## hexagonal RbBeSb (P6_3/mmc, hexagonal)
hybrid DFT (HSE06) results
ΔHf: -0.28 eV atom⁻¹

## L12 PuAl3, +1.5% biaxial strain in the (001) plane
hybrid DFT (HSE06) results
net magnetization: 0.00 Bohr magnetons per atom

## trigonal ordered ZrS0.5Se1.25Te0.25 (P3m1, trigonal), -1.5% biaxial strain in the (0001) plane, other dimensions held
SOGGA results
average DOS within approximately ±0.4 eV of the Fermi level: 0.211 states/eV per atom

## NiGe (C2/m)
r²SCAN+rVV10 results
average DOS within approximately ±0.2 eV of the Fermi level: 0.358 states/eV per atom

## orthorhombic AlGaS2Se (Cmc2_1, orthorhombic), -1.6% biaxial strain in the (010) plane
r²SCAN+D3(BJ) results
electron band mass: 0.49 m0

## trigonal ordered GaTe0.5Se0.5 (P-3m1, trigonal), at 2 GPa
DFT (LDA) results
atomic volume: 24.8 Å³ per atom

## monoclinic SiTe (C2, monoclinic), +1% uniaxial strain along [100], other dimensions held
HISS results
computed band gap Eg: 0.96 eV
lab value: unstrained SiTe (amorphous): optical gap = 1.24 eV (mobility edge to mobility edge transition, pump-probe reflectivity)

## cubic Ta6NiPt (Pm-3, cubic)
PET-OMat-S (machine-learned potential) results
remark: without LO-TO splitting
ω_max(Γ): 251 1/cm

## orthorhombic HfZr2PtAu2Al3 (Amm2, orthorhombic), -4.5% biaxial strain in the (001) plane, other dimensions held
DFT (LDA) results
average DOS within approximately ±0.2 eV of the Fermi level: 0.358 states/eV per atom

## triclinic CaMgMo2N6 (P1, triclinic)
DFT (r2SCAN) results
atomic volume: 14.0 Å³ per atom

## cubic BaTiO3, at 12 GPa
DFT (r2SCAN) results
remark: doubtful
hole eff. mass (directional harmonic avg.): 1.143 m0

## hexagonal V2GaGe (P6_3/mmc, hexagonal)
PET-OMAD-S (machine-learned potential) results
lowest zone-centre optic mode frequency (negative when imaginary): 108.7 1/cm

## tetragonal NbMoAl6 (P4/mmm, tetragonal)
DFT (r2SCAN) results
atomic volume: 15.3 Å³ per atom

## orthorhombic Ta5WRu6 (Immm, orthorhombic)
DFT-PBEsol results
lowest zone-centre optic mode frequency (negative when imaginary): 59.46 1/cm

## trigonal InGa5P2Sb4 (P3m1, trigonal), -0.75% biaxial strain in the (0001) plane
SOGGA results
computed band gap Eg: 0.00 eV

## SnSiO4 (P63)
HSE06+BSE results
lowest direct exciton binding energy: 1.662 eV
index of refraction at 589 nm (excitons included): 1.600